DFT results

non-crystalline SiCN hydrogenated to 39 at.% H (cell formula Si<sub>36</sub>N<sub>22</sub>C<sub>28</sub>H<sub>54</sub>), reaction Si-CH3 + H2 → Si-H + CH4 of one molecule with one Si-CH3 bond, scission of one 1.85 Å bond chosen for its low-energy product, with 2 N and 2 C around the attacked silicon and 3 H and 1 Si around the leaving carbon, whose other bonds lie 108°, 110° and 114° from it; r²SCAN on r²SCAN+rVV10 geometries (remark: not checked against measurements; the glass is a bond-switching model); E(pre-reaction complex) − E(empty glass) − E(free molecule) 0.04 eV
porous organosilicate glass (SiCOH) with two methyl groups to three Si (modelled as Si27C18O45H54), reaction Si-O + H2O → Si-OH + H-O of one molecule with one Si-O bond, at one 1.61 Å bond picked for a low transition state, with the attacked Si bonded to 4 O, and the leaving O to 2 Si at an angle of 133° to the bond; r²SCAN+rVV10 (remark: not checked against measurements; the glass is a bond-switching model); E(pre-reaction complex) − E(empty glass) − E(free molecule) -0.41 eV